DFT results

1. ordered SrIn0.5Ga1.5 in Cm: DFT-r2SCAN formation energy -0.55 eV per atom
2. C9H13CuIN9S3 in P-1: r2SCAN+rVV10 formation energy -0.01 eV per atom
3. Pd8Zn2Zr in C2/m: DFT-r2SCAN formation energy -0.53 eV per atom
4. B6CaCo2 in Immm: DFT-r2SCAN formation energy -0.35 eV per atom
5. Mn2PPd8 in Immm: DFT-r2SCAN formation energy -0.41 eV per atom
6. LiMnPuO6 in P-31c: DFT-r2SCAN formation energy -2.15 eV per atom
7. CsNa2PSe4 in I-42m: r2SCAN+rVV10 formation energy -0.94 eV per atom
8. Cs2NaSb in P6_3/mmc: r2SCAN+rVV10 formation energy -0.57 eV per atom